First-principles data

formula & system & functional & remark & result \\
\hline
native oxide of molybdenum, modeled as amorphous MoO₃ with 4.1 OH per nm² & reaction C4H9S* → C4H8 + SH* at a full inhibitor layer of butanethiol (bound by BuSH + OH* → C4H9S* + H2O; 4.1 per nm²), 1.46 nm² supercell & r²SCAN+rVV10 & its electronic state is in doubt; may be too low, as electrons probably enter the slab's coarsely sampled conduction band; one patch of a glass that a learned potential made & d_TS(H–S) of the bond formed in the reaction 1.47 Å; S–C separation at the saddle point for the bond that breaks 1.85 Å; C–H separation at the saddle point for the bond that breaks 1.70 Å; lower bound on the imaginary frequency along the reaction coordinate at the transition state 1036 cm-1; ΔZPE‡ -0.19 eV \\
bare Cu(111) & reaction C2H5S* + H2 → EtSH + H* at a full inhibitor layer of ethanethiol (bound by EtSH → C2H5S* + ½ H2; 6.1 per nm²), 1.48 nm² cell & r²SCAN+rVV10 & - & d_TS(H–S) of the bond formed in the reaction 1.70 Å; H-H distance at the transition state, for a bond that the reaction breaks 1.06 Å; smallest of the 3 scissile sulfur–copper bond distances at the transition state 2.31 Å; longest of the 3 scissile S–Cu bond lengths in the TS geometry 2.85 Å; lower bound on the imaginary frequency along the reaction coordinate at the transition state 974 cm-1; ZPE(TS) − ZPE(separated reactants) 0.02 eV \\